First-principles data

Crystal & Symmetry & System & Theory & Result \\
\hline
C2 Ca1 O6 Sr1 & R-3 & - & MACE-MPA-0 (machine-learned potential) & modulus of rigidity (Hill average) 26.98 GPa; modulus of elasticity (Hill average) 71.52 GPa; highest Γ-point phonon frequency of the simulation cell 1397 cm⁻¹; Poisson's ratio (Voigt–Reuss–Hill average) 0.325; longitudinal sound velocity v_l (polycrystalline) 5.882 km/s; polycrystalline transverse sound velocity 2.992 km/s \\
LiZnP & - & (110) film, about 8 Å thick, with Hg for the outermost Li & r²SCAN & DOS near E_F (about ±0.2 eV) 0.344 states/eV per atom \\
N2 Ti1 Zr1 & P4/mmm & - & PET-OMAD-S (machine-learned potential) & volume per atom 10.7 Å³ per atom \\
iron (Fe) & R-3m & Co(Fe) center, 11.1% Co doping, +4.5% biaxial strain in the (111) plane & PW91 & DOS near E_F (about ±0.4 eV) 0.828 states/eV per atom; degree of spin polarisation around E_F 10.85 %; total spin moment m_s of the cell 20.58 μ_B; highest spin magnetic moment among all atomic sites 2.431 μ_B \\
lanthanum oxyiodide (LaOI) & P4/nmm & H(i)^0 center, 24-atom supercell, elemental reference states & PBE+D3(BJ) & defect formation energy 2.75 eV \\
Zr3TiN2 & Amm2 & neutral Zr vacancy (site 1 of 2), 24-atom cell & GGA-PBE & mean outward NN displacement Δr around the defect 0.085 Å; maximum host-atom displacement 0.143 Å \\
orthorhombic magnesium silicon nitride & Pna2_1 & (100) slab, 13.2 Å thick layer & HSE06@PBE & electron affinity (EA) 2.16 eV \\
NiFe & P-6m2 & (11-20) surface, 8.6 Å film & r²SCAN & DOS near E_F (about ±0.2 eV) 0.689 states/eV per atom; highest spin magnetic moment among all atomic sites 3.143 μ_B \\